## amorphous In-Ga-Zn oxide (In:Ga:Zn = 1:3:2), Zn atom (bonded to 4 O; 3.30 Å from the defect) at interstitial H (charge +1; as a hydroxyl; nearest metals Ga at 2.4 Å, In at 2.7 Å, In at 2.7 Å, Ga at 3.0 Å and Zn at 3.3 Å)
LAK on r2SCAN geometries results
remark: such values missed their lab check; a learned potential made the glass
⁶⁷Zn NMR quadrupolar coupling parameter C_Q: 17.9 MHz

## amorphous InGaZnO₄ cooled from the melt at 270 K/ps, Zn atom (bonded to 4 O; 3.62 Å from the defect) at interstitial H (charge -1; as a hydroxyl; nearest metals Ga at 2.4 Å, In at 2.5 Å, Zn at 2.6 Å, In at 2.7 Å and Zn at 2.7 Å)
HSE06 on r2SCAN geometries results
remark: such values missed their lab check; a learned potential made the glass; it may ionize in a larger cell; metals trap two of the electrons, and in HSE06 such forms are almost never as stable as charge +1; includes a lasting rearrangement of the glass
⁶⁷Zn NMR quadrupolar coupling parameter C_Q: -24.9 MHz

## a-In–Ga–Zn–O with cation ratio In:Ga:Zn = 3:1:2, Zn atom (bonded to 5 O at 2.01 to 2.31 Å), defect-free quenched configuration #2
r2SCAN results
remark: such values missed their lab check; a learned potential made the glass
⁶⁷Zn NMR quadrupolar coupling parameter C_Q: 22.2 MHz
electric-field-gradient (EFG) asymmetry η: 0.46

## a-In–Ga–Zn–O with cation ratio In:Ga:Zn = 5:1:6, Zn atom (bonded to 4 O; to 5 O without the defect; 3.85 Å from the defect) at an O vacancy holding two H (charge +2; as one H on metal and a hydroxyl; the missing O was bonded to 1 In, 1 Ga and 1 Zn; nearest metals Zn at 1.7 Å, Ga at 2.0 Å, In at 2.8 Å, Zn at 3.3 Å and Zn at 3.3 Å)
LAK on r2SCAN geometries results
remark: such values missed their lab check; a learned potential made the glass; the sign means little, as η is near 1
⁶⁷Zn NMR quadrupolar coupling parameter C_Q: -14.7 MHz

## amorphous In-Ga-Zn oxide (In:Ga:Zn = 1:1:2), Zn atom (bonded to 4 O; to 5 O without the defect; 2.38 Å from the defect) at an O vacancy (charge +2; the missing O was bonded to 1 In, 1 Ga and 2 Zn; nearest metals Zn at 2.4 Å, Zn at 2.4 Å, Ga at 2.6 Å, Zn at 3.3 Å and Ga at 3.4 Å)
r2SCAN results
remark: such values missed their lab check; a learned potential made the glass; includes a lasting rearrangement of the glass
⁶⁷Zn NMR quadrupolar coupling parameter C_Q: -23.0 MHz
electric-field-gradient (EFG) asymmetry η: 0.20

## amorphous In-Zn oxide (In:Zn = 1:3), Zn atom (neighbours O at 1.91, 1.94 and 2.05 Å; nearest metal Zn at 2.74 Å; 3.91 Å from the defect) at interstitial H (charge +1; as a hydroxyl; nearest metals Zn at 2.3 Å, Zn at 2.4 Å, Zn at 2.5 Å, Zn at 2.6 Å and Zn at 2.7 Å)
r2SCAN results
remark: such values missed their lab check; a learned potential made the glass
⁶⁷Zn NMR quadrupolar coupling parameter C_Q: 39.4 MHz
electric-field-gradient (EFG) asymmetry η: 0.70